DFT results

Cu2GaBSe4 [I-4] was studied in DFT-HSE06, where its calculated band gap equals 2.11 eV.

cubic YSn3 was studied in the bands' velocities (r2SCAN, with PBEsol's spin-orbit correction), where its plasma energy in r2SCAN, with any correction for spin-orbit coupling equals 7.20 eV.

The (210) surface plane of orthorhombic MgSiN2 [Pna21, No. 33] was studied in DFT-r2SCAN (remark: may be polar), where its surface energy equals 2.33 J/m².

Within r2SCAN's bands fitted to HSE06's (with spin-orbit coupling), ZnS [P6222, No. 180] (temperature: 600, bands: hse06, doping: 20) is found to have a band gap of the bands used, in HSE06 with spin-orbit coupling, negative for an overlap of 2.89 eV.